Calculated properties

* WMoS₄, isolated sheet, +1% uniaxial strain along the shortest lattice vector: Stillinger-Weber (force field) ΔE vs. the undeformed cell 0.957 meV/atom, in-plane uniaxial stress (+ tensile, − compressive) 1.080 N/m
* wurtzite InN (space group P63mc), +2.4% uniaxial strain along [0001], other dimensions held: GFN1-xTB (tight binding) ΔE vs. the undeformed cell 3.989 meV/atom, σ_uniaxial (tensile > 0) 3.029 GPa
* 2H-GaAs, -0.75% (0001) biaxial strain: PET-OMAD-S (machine-learned potential) ΔE vs. the undeformed cell 1.217 meV/atom, avg. in-plane stress (+ = tension) -1.160 GPa
* orthorhombic Ga₂Al₂P₃As (space group Amm2), -1.2% uniaxial strain parallel to [010]: LDA ΔE vs. the undeformed cell 1.236 meV/atom, σ_uniaxial (tensile > 0) -1.626 GPa
* B1 CsI, +3% (111) biaxial strain: PET-MAD-S 1.6+D3(BJ) (machine-learned potential) ΔE vs. the undeformed cell 2.921 meV/atom, avg. in-plane stress (+ = tension) 0.289 GPa
* Sr2HfTiO6 (space group I4/m), +1% biaxial strain in the (110) plane: MACE-MPA-0 (machine-learned potential) ΔE vs. the undeformed cell 2.775 meV/atom, avg. in-plane stress (+ = tension) 3.334 GPa
* high tridymite (SiO₂), +2.25% shear, axes [0001] and [11̄00]: CHGNet 0.3.0 (machine-learned potential) ΔE vs. the undeformed cell 1.067 meV/atom, τ_shear 0.883 GPa
* Ga4Al2P5Sb (space group Cm), +1.6% biaxial strain in the (010) plane, other dimensions held: GFN1-xTB (tight binding) ΔE vs. the undeformed cell 5.681 meV/atom, avg. in-plane stress (+ = tension) 2.376 GPa
* orthorhombic Ba₂SnTiO₆ (space group Amm2), +0.5% uniaxial strain parallel to [001]: rigid-ion Morse (force field) (remark: doubtful) ΔE vs. the undeformed cell 0.247 meV/atom, σ_uniaxial (tensile > 0) 1.165 GPa
* trigonal Hf₃Zr₂S₃Se₇ (space group P3m1), +1.5% equibiaxial strain in (0001), other strain components zero: r2SCAN+D3(BJ) ΔE vs. the undeformed cell 5.145 meV/atom, avg. in-plane stress (+ = tension) 2.194 GPa
* monoclinic Ag₂CuSn (space group P2₁/m), +1.5% (100) biaxial strain: LAK (remark: doubtful: it includes the strain energy of another functional's geometry) ΔE vs. the undeformed cell -17.27 meV/atom
* Ru9Pt (space group P-6m2), -1.5% biaxial strain in the (10-10) plane: r2SCAN (remark: doubtful) ΔE vs. the undeformed cell 13.00 meV/atom
* tetragonal NbP (space group I4₁md), -3% (001) biaxial strain: PBEsol ΔE vs. the undeformed cell 33.83 meV/atom, avg. in-plane stress (+ = tension) -11.76 GPa
* PbSi5C6 (space group P3m1), -1.2% biaxial strain in the (0001) plane: GFN1-xTB (tight binding) ΔE vs. the undeformed cell 4.950 meV/atom, avg. in-plane stress (+ = tension) -5.552 GPa
* tetragonal Y₂BiO₂ (space group I4/mmm), +1.5% equibiaxial strain in (001), other strain components zero: LDA ΔE vs. the undeformed cell 6.092 meV/atom, avg. in-plane stress (+ = tension) 3.292 GPa
* rhombohedral Ba₂BiTaO₆, -2% uniaxial strain parallel to [11̄00]: MACE-MPA-0 (machine-learned potential) (remark: doubtful: the cells may differ in a second way, such as a distortion that only some of them made, so their differences needn't come from the stated change) ΔE vs. the undeformed cell 0.451 meV/atom, σ_uniaxial (tensile > 0) -1.156 GPa
* WSSe, sheet, +4% uniaxial strain along a shortest lattice vector, other dimensions held: GFN1-xTB (tight binding) ΔE vs. the undeformed cell 15.32 meV/atom, in-plane uniaxial stress (+ tensile, − compressive) 3.823 N/m
* GeSi2O6 (space group C2), -0.8% uniaxial strain along [001]: rigid-ion Morse (force field) ΔE vs. the undeformed cell 0.209 meV/atom, σ_uniaxial (tensile > 0) -0.604 GPa
* trigonal Hf₃AuZn₂ (space group P3̄m1), +1% uniaxial strain parallel to [0001]: PET-MAD-S 1.6 (machine-learned potential) ΔE vs. the undeformed cell 0.507 meV/atom, σ_uniaxial (tensile > 0) 0.894 GPa
* HgZn3S4 (space group P-4m2), +2.4% biaxial strain in the (001) plane: CHGNet 0.3.0 (machine-learned potential) ΔE vs. the undeformed cell 3.712 meV/atom, avg. in-plane stress (+ = tension) 1.187 GPa
* wurtzite CdO (space group P6₃mc), -1% (0001) biaxial strain: PBEsol (remark: doubtful) ΔE vs. the undeformed cell 0.946 meV/atom
* orthorhombic BaAg₂SnSe₄ (space group I222), -3% uniaxial strain parallel to [001]: MACE-MPA-0+D3(BJ) (machine-learned potential) ΔE vs. the undeformed cell 2.460 meV/atom, σ_uniaxial (tensile > 0) -1.032 GPa
* Ge7Si (space group R3), +0.75% shear strain between [0001] and [1-100]: PET-MAD-S 1.6 (machine-learned potential) ΔE vs. the undeformed cell 0.166 meV/atom, τ_shear 0.360 GPa
* Cu2InGaSe4 (space group I-4), -1.5% biaxial strain in the (100) plane: PBEsol ΔE vs. the undeformed cell 2.478 meV/atom, avg. in-plane stress (+ = tension) -1.121 GPa
* w-BN, +1% uniaxial strain parallel to [0001]: MACE-MPA-0 (machine-learned potential) ΔE vs. the undeformed cell 1.687 meV/atom, σ_uniaxial (tensile > 0) 9.086 GPa
* orthorhombic Pb₂ZrSnO₆ (space group Pmm2), -0.75% uniaxial strain parallel to [100]: PBE ΔE vs. the undeformed cell 0.537 meV/atom, σ_uniaxial (tensile > 0) -1.417 GPa
* WMo₂S₄TeSe, isolated sheet, isotropic in-plane strain of -3%: GFN1-xTB (tight binding) ΔE vs. the undeformed cell 18.77 meV/atom, avg. in-plane σ2D (tension > 0) -3.452 N/m
* monoclinic TaVP₂ (space group C2), +1% (001) biaxial strain: PBEsol ΔE vs. the undeformed cell 3.926 meV/atom, avg. in-plane stress (+ = tension) 4.397 GPa
* rhombohedral CoNi₂Cu₂ (space group R3m), -1.5% (0001) biaxial strain: MACE-MPA-0 (machine-learned potential) ΔE vs. the undeformed cell 6.288 meV/atom, avg. in-plane stress (+ = tension) -6.202 GPa
* TaNbO5 (space group P21/m), +2.4% uniaxial strain along [010], other dimensions held: PBE ΔE vs. the undeformed cell 14.46 meV/atom, σ_uniaxial (tensile > 0) 13.96 GPa
* SiGe (space group P-6m2), +2% uniaxial strain along [11-20], other dimensions held: PBEsol ΔE vs. the undeformed cell 4.107 meV/atom, σ_uniaxial (tensile > 0) 3.162 GPa
* AuAlSe₂, isolated sheet, isotropic in-plane strain of +1.5%: rSCAN ΔE vs. the undeformed cell 3.085 meV/atom, avg. in-plane σ2D (tension > 0) 0.749 N/m